Computed values

Task: estimate the r2SCAN result for migration of the germanium interstitial in wurtzite AlN (No. 186) (path: the lowest for long-range travel within one plane, charge 0) (remark: a rival form or path lies close; not checked against measurements).
Answer: migration barrier at a hydrostatic volumetric strain of -1.5% 1.112 eV, migration barrier at a hydrostatic volumetric strain of +1.5% 1.126 eV, migration barrier E_m (ε_biaxial = -2%, (001) plane) 1.090 eV, migration barrier E_m (ε_biaxial = +2%, (001) plane) 1.204 eV, lowest migration barrier over all orientations with uniaxial stress along [100] giving -1% strain 0.987 eV and lowest migration barrier over all orientations with uniaxial stress along [100] giving +1% strain 1.068 eV

Task: estimate the r2SCAN result for migration of the germanium interstitial in 3C-SiC (path: the lowest for long-range travel, charge 0) (remark: a rival form or path lies close; not checked against measurements).
Answer: migration barrier at a hydrostatic volumetric strain of -1.5% 1.822 eV, migration barrier at a hydrostatic volumetric strain of +1.5% 2.026 eV, activation energy for migration in the most favorable orientation, (001) biaxial strain of -2% 1.950 eV, activation energy for migration in the most favorable orientation, (001) biaxial strain of +2% 2.215 eV, lowest migration barrier over all orientations with uniaxial stress along [110] giving -1% strain 1.880 eV and lowest migration barrier over all orientations with uniaxial stress along [110] giving +1% strain 1.950 eV